DFT results

Calculations on the reaction PH3(g) → PH2* + H* (dissociative adsorption) at two neighbouring top atoms (bare Si and bare Si) on otherwise H-covered Si(111) (1.15 nm² cell) with r²SCAN+rVV10 yield a difference in zero-point energy between the transition state and the adsorbed state of -0.10 eV, a zero-point vibrational contribution to the energy of the activated complex, relative to the separated reactants of -0.02 eV, a change in the pre-reaction adsorption energy on including ZPE of 0.09 eV and a ZPE contribution to the overall reaction energy, from the separated reactants to the product of 0.05 eV.

With r²SCAN+rVV10, we obtain for the etch step (*O)2SiF2 + H2O(g) + H2O(g) → (*O)SiF2(OH) + *OH + H2O(g) (H2O breaking the Si-O back bond, with a second H2O as the proton's relay; once the site has reacted with 1 HF) on SiO<sub>2</sub>(101) surface in the α-cristobalite phase with a silanol number of 4.9 OH/nm² (single silanols) (1.63 nm² supercell) (remark: the saddle covers only a later part of the step; the saddle covers only part of the step) a change in zero-point energy from the adsorbed reactant to the transition state of -0.06 eV and a zero-point energy difference, transition state minus isolated reactants of 0.16 eV.

Calculations on the etch step (*Si)SiF3 + HF(g) + H2O(g) → *SiH + H2O(g) + SiF4(g) (HF breaking the last Si-Si back bond, with H2O as the proton's relay; once the site has reacted with 2 HF) on H/Si<sub>0.5</sub>Ge<sub>0.5</sub>(100)-(2×1) at a coverage of one H on each dimer atom (reactant geometry at the Si center: r(Si-F) = 1.58, 1.59, 1.59 Å, r(Si-Si) = 2.33 Å, the 2.33 Å bond dissociates, in-plane cell area 1.22 nm²) with r²SCAN+rVV10 (remark: one random arrangement of the alloy; the saddle covers only a later part of the step) yield a change in zero-point energy from the adsorbed reactant to the transition state of -0.08 eV and a zero-point energy difference, transition state minus isolated reactants of 0.08 eV.

With r²SCAN+rVV10, we obtain for the etch step (*Ge)GeF3 + HF(g) + HF(g) → *GeH + GeF4(g) + HF(g) (HF breaking the last Ge-Ge back bond, with a second HF as the proton's relay; once the site has reacted with 2 HF) on H/Ge(100)-(2×1) with H-Ge-Ge-H dimers (1.28 nm² supercell) (remark: other bonds change too; the saddle covers only part of the step) a change in zero-point energy from the adsorbed reactant to the transition state of -0.19 eV and a zero-point energy difference, transition state minus isolated reactants of -0.02 eV.